When a ZnInScSe3(010) slab (space group #11) (d_slab = 7.8 Å) is calculated with TPSS, the IP is 4.89 eV.
When a GaBAs2(11-20) slab (space group #156) (d_slab = 3.7 Å) is calculated with SCAN, the IP is 5.60 eV.
When an ordered Hg0.4Zn0.6Se0.2Te0.8(11-20) slab (space group #160) (d_slab = 4.4 Å) is calculated with DFT-r2SCAN, the IP is 5.54 eV.
When an ordered Rb0.8K0.2F(100) slab (space group #139) (d_slab = 7.9 Å) is calculated with DFT-PBEsol, the IP is 5.44 eV.
We ran DFT-PBEsol on a B3NPAs(010) slab (space group #8) (d_slab = 5.9 Å) and found that its IP is 5.64 eV.
We ran DFT-r2SCAN on the (010) surface of Ga4Se3Te3 (space group Cm) (8.1 Å film) and found that its IP is 5.69 eV.
We ran DFT (LDA) on a ZrCaP2(11-20) slab (space group #160) (d_slab = 7.6 Å) and found that its IP is 4.09 eV.
When a sheet of Hf4ZrS8Te2 (space group C2/m) (1 layer) is calculated with BEEF-vdW, the IP is 5.37 eV.
When a SnPbSTe(010) slab (space group #11) (d_slab = 8.6 Å) is calculated with DFT-HSE06, the IP is 4.86 eV.
We ran DFT-r2SCAN on an InYSe3(11-20) slab (space group #161) (d_slab = 10.6 Å) and found that its IP is 6.21 eV.
When the (100) surface of Ga6PAs5 (space group C2) (17.9 Å film) is calculated with HSE12, the IP is 5.53 eV.
When a freestanding sheet of 4H-lead diiodide (1L nanosheet) is calculated with DFT (LDA), the IP is 6.59 eV.
We ran SCAN+rVV10 on an InTl4Br5(110) slab (space group #87) (d_slab = 7.3 Å) and found that its IP is 5.33 eV.
When the (100) surface plane of cerium disulfide (CeS2) (space group #129) (d_slab = 8.0 Å) is calculated with DFT-HSE06 (remark: doubtful: this k-mesh is coarse for a metal), the IP is 6.92 eV.
When the (001) surface of CaAuBiSe3 (space group P21/m) (9.5 Å film) is calculated with PBEsol+D3, the IP is 5.29 eV.
We ran DFT-HSE06 on a BeSrSbH(11-20) slab (space group #156) (d_slab = 16.8 Å) and found that its IP is 4.54 eV.
When an ordered Cd0.6Hg0.4Se0.2Te0.8(100) slab (space group #44) (d_slab = 4.6 Å) is calculated with vdW-DF3-opt2, the IP is 5.38 eV.
We ran r2SCAN+SOC on a CsHSe(110) slab (space group #11) (d_slab = 10.8 Å) and found that its IP is 4.36 eV.
We ran DFT (LDA) on an AlGeO3(11-20) slab (space group #162) (d_slab = 4.8 Å) and found that its IP is 7.63 eV.
When a magnesium metasilicate post-perovskite(110) slab (space group #63) (d_slab = 7.7 Å) is calculated with HISS, the IP is 7.71 eV.
When a Na2KSb(110) slab (space group #225) (d_slab = 5.4 Å) is calculated with rev-vdW-DF2, the IP is 2.84 eV.
We ran TM on an ordered Mg0.5Hg0.5Te(11-20) slab (space group #156) (d_slab = 6.9 Å) and found that its IP is 5.42 eV.
We ran HISS on the (10-10) surface of Ca2SnTe3 (space group P-3m1) (11.6 Å film) and found that its IP is 4.09 eV.
We ran HISS on the (010) surface of Sr4SbBr5 (space group C2/m) (6.9 Å film) and found that its IP is 3.58 eV.
When the (11-20) surface plane of rubidium nickel tribromide (RbNiBr3) (space group #194) (d_slab = 14.5 Å) is calculated with DFT-r2SCAN (remark: not the ground state), the IP is 6.06 eV.
We ran HSE06+D3(BJ) on a freestanding sheet of Ge3AsP2 (space group #12) (layer count 2) and found that its IP is 5.46 eV.
When a neutral missing O atom (next to 2 Ge and 1 Pd) in a sheet of Pd2GeO6 (27-atom supercell) is calculated with HISS (remark: doubtful), the IP is 8.59 eV.
When an AlBP2(100) slab (space group #31) (d_slab = 15.5 Å) is calculated with HISS, the IP is 5.78 eV.
We ran r2SCAN+D3(BJ)-ATM on the (010) surface of SrCa5S6 (space group C2/m) (18.1 Å film) and found that its IP is 4.64 eV.
When a freestanding sheet of ReMoTaSe6 (space group #8) (layer count 2) is calculated with optB88-vdW, the IP is 5.14 eV.
We ran HSE06+D3(BJ) on a sheet of HfTeHI (space group R3m) (2 layers) (remark: doubtful) and found that its IP is 3.41 eV.
We ran PBEsol+D3(BJ) on the (110) surface plane of strontium dioxide (SrO2) (space group #71) (d_slab = 9.1 Å) and found that its IP is 3.79 eV.